First-principles data

- trigonal AlAg2Co (P3m1): LDA (VWN) density of states within about 0.2 eV of the Fermi level 0.673 states/eV per atom, mean Fermi velocity 3.846 10⁵ m/s, spin polarisation near the Fermi level -33.85 %
- Ru (Fm-3m): PBEsol density of states within about 0.2 eV of the Fermi level 1.102 states/eV per atom, mean Fermi velocity 6.667 10⁵ m/s